| Formula | Space group | Theory | Result |
|---|---|---|---|
| Y4RuIn | F-43m | DFT-r2SCAN | interband contribution to ε$_2$ at 0.5 eV 71; interband contribution to ε$_2$ at 0.75 eV 41; interband contribution to ε$_2$ at 1 eV 36; interband contribution to ε$_2$ at 1.25 eV 34; interband contribution to ε$_2$ at 1.5 eV 24; interband contribution to ε$_2$ at 2 eV 19 |
| NiAu3As8 | R-3 | DFT-r2SCAN | interband contribution to ε$_2$ at 3 eV 21; interband contribution to ε$_2$ at 5 eV 6.9 |
| A15 GaNb$_3$ | #223 | DFT-r2SCAN | interband contribution to ε$_2$ at 3 eV 24; interband contribution to ε$_2$ at 5 eV 10 |
| La2AuSi | P21/m | DFT-r2SCAN | interband contribution to ε$_2$ at 0.5 eV 34; interband contribution to ε$_2$ at 0.75 eV 22; interband contribution to ε$_2$ at 1 eV 26; interband contribution to ε$_2$ at 1.25 eV 21; interband contribution to ε$_2$ at 1.5 eV 20; interband contribution to ε$_2$ at 2 eV 18 |
| B$_2$GaRh$_5$Zn$_2$ | #127 | DFT-r2SCAN | interband contribution to ε$_2$ at 3 eV 12; interband contribution to ε$_2$ at 5 eV 8.4 |
| Pd$_4$Sn$_6$Y | #121 | DFT-r2SCAN | interband contribution to ε$_2$ at 0.5 eV 80; interband contribution to ε$_2$ at 0.75 eV 57; interband contribution to ε$_2$ at 1 eV 29; interband contribution to ε$_2$ at 1.25 eV 19; interband contribution to ε$_2$ at 1.5 eV 19; interband contribution to ε$_2$ at 2 eV 20 |
| AgAlAu$_4$Mg$_2$ | #166 | DFT-r2SCAN | interband contribution to ε$_2$ at 0.5 eV 95; interband contribution to ε$_2$ at 0.75 eV 42; interband contribution to ε$_2$ at 1 eV 33; interband contribution to ε$_2$ at 1.25 eV 25; interband contribution to ε$_2$ at 1.5 eV 23; interband contribution to ε$_2$ at 2 eV 22 |
| Y3Pt12Ga | P4/mmm | DFT-r2SCAN | interband contribution to ε$_2$ at 0.5 eV 63; interband contribution to ε$_2$ at 0.75 eV 41; interband contribution to ε$_2$ at 1 eV 33; interband contribution to ε$_2$ at 1.25 eV 23; interband contribution to ε$_2$ at 1.5 eV 20; interband contribution to ε$_2$ at 2 eV 23 |
| Zr3RhGa3 | Cmcm | DFT-r2SCAN | interband contribution to ε$_2$ at 0.5 eV 69; interband contribution to ε$_2$ at 0.75 eV 39; interband contribution to ε$_2$ at 1 eV 34; interband contribution to ε$_2$ at 1.25 eV 31; interband contribution to ε$_2$ at 1.5 eV 26; interband contribution to ε$_2$ at 2 eV 14 |
| Ag$_3$Au$_2$Pd$_4$ | #12 | DFT-r2SCAN | interband contribution to ε$_2$ at 0.5 eV 49; interband contribution to ε$_2$ at 0.75 eV 31; interband contribution to ε$_2$ at 1 eV 28; interband contribution to ε$_2$ at 1.25 eV 25; interband contribution to ε$_2$ at 1.5 eV 24; interband contribution to ε$_2$ at 2 eV 17 |
| NdAg2Si2 | I4/mmm, no. 139 | DFT-r2SCAN | interband contribution to ε$_2$ at 0.5 eV 23; interband contribution to ε$_2$ at 0.75 eV 30; interband contribution to ε$_2$ at 1 eV 25; interband contribution to ε$_2$ at 1.25 eV 21; interband contribution to ε$_2$ at 1.5 eV 21; interband contribution to ε$_2$ at 2 eV 14 |
| Zr2RhSi | Pmc21 | DFT-r2SCAN | interband contribution to ε$_2$ at 3 eV 15; interband contribution to ε$_2$ at 5 eV 9.8 |
| Co3Ni | P63/mmc | DFT-r2SCAN | interband contribution to ε$_2$ at 0.5 eV 54; interband contribution to ε$_2$ at 0.75 eV 32; interband contribution to ε$_2$ at 1 eV 24; interband contribution to ε$_2$ at 1.25 eV 33; interband contribution to ε$_2$ at 1.5 eV 43; interband contribution to ε$_2$ at 2 eV 36 |
| Cu$_2$Mg$_3$Y$_2$ | #12 | DFT-r2SCAN | interband contribution to ε$_2$ at 0.5 eV 101; interband contribution to ε$_2$ at 0.75 eV 60; interband contribution to ε$_2$ at 1 eV 36; interband contribution to ε$_2$ at 1.25 eV 22; interband contribution to ε$_2$ at 1.5 eV 15; interband contribution to ε$_2$ at 2 eV 11 |
| AsNiTa$_2$ | #38 | DFT-r2SCAN | interband contribution to ε$_2$ at 0.5 eV 43; interband contribution to ε$_2$ at 0.75 eV 31; interband contribution to ε$_2$ at 1 eV 27; interband contribution to ε$_2$ at 1.25 eV 27; interband contribution to ε$_2$ at 1.5 eV 29; interband contribution to ε$_2$ at 2 eV 24 |
| AgCaZn$_4$ | #216 | DFT-r2SCAN | interband contribution to ε$_2$ at 0.5 eV 30; interband contribution to ε$_2$ at 0.75 eV 75; interband contribution to ε$_2$ at 1 eV 72; interband contribution to ε$_2$ at 1.25 eV 33; interband contribution to ε$_2$ at 1.5 eV 36; interband contribution to ε$_2$ at 2 eV 29 |